According to r2SCAN meta-GGA, orthorhombic TiRuSi [Pnma] (-4.5% biaxial strain in the (001) plane) has a density of electronic states g(E) within roughly 0.4 eV on either side of the Fermi level of 0.438 states/eV per atom, a ΔE vs. the undeformed cell of 37.68 meV atom⁻¹ and a ⟨σ_∥⟩ (tension positive) of -11.04 GPa. At the HISS level, orthorhombic Pt3Cu2Al [Cmmm] shows a density of electronic states g(E) within roughly 0.4 eV on either side of the Fermi level of 0.228 states/eV per atom. At the r2SCAN meta-GGA level, orthorhombic WRuIr2O8 [Cmm2] shows a density of electronic states g(E) within roughly 0.4 eV on either side of the Fermi level of 0.445 states/eV per atom. At the SCAN level, tetragonal Ni9Al2Si [P4/mmm] (at 6 GPa) shows a density of electronic states g(E) within roughly 0.4 eV on either side of the Fermi level of 0.848 states/eV per atom. According to HSE03, TlSe-type InGaSe2 [I4/mcm] (started as P4/ncc) has a density of electronic states g(E) within roughly 0.4 eV on either side of the Fermi level of 0.118 states/eV per atom. At the r²SCAN+rVV10 level, trigonal ZrCr2Se8 [P-3m1] (on the lattice of ZrMo2Se8) shows a density of electronic states g(E) within roughly 0.4 eV on either side of the Fermi level of 0.660 states/eV per atom. At the rev-vdW-DF2 level, VW3S3Se5 [P3m1] shows a density of electronic states g(E) within roughly 0.4 eV on either side of the Fermi level of 0.194 states/eV per atom, a spin polarization around the Fermi energy of -5.26 % and a maximum local spin moment of 0.781 Bohr magnetons. According to HSE06 hybrid DFT, TaTiSi4 [P2/c] (+0.75% biaxial strain in the (100) plane) has a density of electronic states g(E) within roughly 0.4 eV on either side of the Fermi level of 0.229 states/eV per atom, a ΔE vs. the undeformed cell of 1.870 meV atom⁻¹ and a ⟨σ_∥⟩ (tension positive) of 2.780 GPa.